Simulation summary

Compound, System, Functional, Remark, "Log10 of the reaction probability per collision from the gas (300 °C, if the layer doesn't block it)"
the reaction Mo(PF3)6* → Mo(PF3)5* + PF3* on Mo(110) precovered with 4.6 H per nm², 1.75 nm² cell, harmonic transition-state theory on RPBE//rev-vdW-DF2, "any barrier to entering the layer is left out; only an estimate, as no saddle converged; may be too fast, as any rise to the separated fragments isn't counted", -16.6